Crystal & Space group & Case & Functional & Remark & Result \\
\hline
BiNdTe & P4/nmm & - & r²SCAN+rVV10 & 4f moments left out & net magnetic moment μ 0.00 μB/atom \\
ZrV & Pm-3m & - & DFT-r2SCAN & - & ρ 6.04 g/cm³; ΔE vs. competing phases -94 meV/atom; cohesive energy of the solid 5.28 eV/atom; DOS at E$_F$ 0.48 per eV per atom \\
Mn3Co4Ge & I4/mmm & (001) surface & DFT-r2SCAN & - & surface energy per unit area 2.00 J/m^2 \\
O$_6$PbSn$_2$ & Pbcn & (130) slab & DFT-r2SCAN & - & ionization potential (IP) 7.40 eV \\
zinc monoarsenide & P2$_1$/c & temperature: 300, bands: hse06, carriers: electrons, doping: 19 & phonons at Γ and the response to a field (r²SCAN) & - & relative permittivity ε$_r$ (static, AMSET input) 21.0; effective phonon energy for polar optical scattering 20 meV \\
BiLaTe & P4/nmm & - & r²SCAN+D4 & - & average volume per atom 32.7 Å³ per atom \\
Ag$_4$Mg$_2$Sr & I4/mmm & - & DFT-r2SCAN & - & modulus of elasticity in shear 22 GPa; Young's modulus 59 GPa \\
Zn4SbTe2I & I-42m & temperature: 900, bands: hse06, carriers: electrons, doping: 19 & perturbation theory (r²SCAN) & - & optical dielectric constant (AMSET input) 7.8 \\
MgAlTi6N8 & Fm-3m & wavelength: 633, thickness: 10 & PBEsol, for the best-conducting or the mean polarisation & above a zero of ε1 at 2.01 eV that is too damped to count & lowest plasmon energy ħω_p (highest-conductivity or averaged polarization) 8.23 eV \\
MgCdSn2P4 & I-4 & - & r²SCAN+rVV10 & - & K$_0$ 66 GPa \\
cubic antiperovskite Mg$_3$NP & - & - & DFT-r2SCAN & - & average volume per atom 14.2 Å³ per atom \\
PtSe & P4$_2$/mmc & - & DFT-r2SCAN & - & ρ 10.51 g/cm³; ΔE vs. competing phases 17 meV/atom; cohesive energy of the solid 4.48 eV/atom \\